First-principles data

Hg3SnO2F6 in R-3m
functional: B3LYP
static dielectric constant: 8.7

MgZn2Ti2Nb2O12 in R-3
functional: HSE06
static dielectric constant: 29.0

Cs2Rb3KTa2O8 in R3
functional: PBE0
static dielectric constant: 7.3

orthopyroxene zinc metasilicate
functional: r2SCAN
static dielectric constant: 8.3

Gd2W3O12 (gadolinium tungstate) in P213
functional: HSE06
static dielectric constant: 6.0

ZnIn6SiAs2Se9 in P3m1
functional: r2SCAN+rVV10
static dielectric constant: 9.3

BiAsO3 in Pna21
functional: r2SCAN+D4
static dielectric constant: 15.6

CaVO3 in Pnma
functional: r2SCAN+U, with HSE06's ε∞
static dielectric constant: 8.9

ordered CaZr0.25Ti0.75SiO5 in P-1
functional: PBE0
static dielectric constant: 33.8

ScSbS3 in Pnma
functional: r2SCANh
static dielectric constant: 23.9

BeCl2 (beryllium chloride) in I-43m
functional: PBE0
static dielectric constant: 3.5

FeInF5 in C2/c
functional: r2SCAN+U, with HSE06's ε∞
static dielectric constant: 7.9

lambda-tantala
functional: r2SCANh
static dielectric constant: 54.1
measured: Ta2O5 (amorphous): static permittivity 23

Cs4MgCd2BeAu4Te8 in C222
functional: r2SCANh
static dielectric constant: 12.0

LaAlTiSnO6 in R3
functional: r2SCANh
static dielectric constant: 52.6

Na14Cu7Ti5Sn2O28 in P2/m
functional: r2SCAN+U, with HSE06's ε∞
static dielectric constant: 22.7

La4ScGaAl2O12 in R-3
functional: r2SCAN
static dielectric constant: 29.8

Bi3NbO7 in P21
functional: HSE06
static dielectric constant: 41.0
measured: Bi3NbO7 (phase not stated): static permittivity 92 (ceramic, microwave frequency, sintered at 850 C)

Ag2HgSiTe2Se2 in C2
functional: r2SCAN+rVV10
static dielectric constant: 16.0

NaCaBr3Cl2 in Pnma
functional: r2SCAN
static dielectric constant: 12.0

SrTi2O5 in C2
functional: r2SCAN
static dielectric constant: 65.5

CaMg5Ta2O2N6 in P4bm
functional: r2SCAN
static dielectric constant: 33.6

lutetium aluminum garnet (Lu3Al5O12)
functional: PBE0
static dielectric constant: 11.5

BeGa2ThN4 in P3121
functional: r2SCAN
static dielectric constant: 28.1

Zn2Ti3O8 in C2/m
functional: r2SCANh
static dielectric constant: 55.0

Si29C31 in Cm
functional: r2SCAN
static dielectric constant: 9.9

AlSnPO6 in P312
functional: r2SCAN
static dielectric constant: 11.6

BaZnBe2(BO3)2F2 in P-3
functional: HSE06
static dielectric constant: 9.8

TlInSe2 (thallium indium diselenide) in R-3m
functional: r2SCAN
static dielectric constant: 39.8

CsTe2O6 in R-3m
functional: r2SCAN
static dielectric constant: 21.5

HfP2O6 in P21
functional: r2SCAN
static dielectric constant: 7.7

BaMg3GeN4 in Cm
functional: r2SCAN
static dielectric constant: 15.9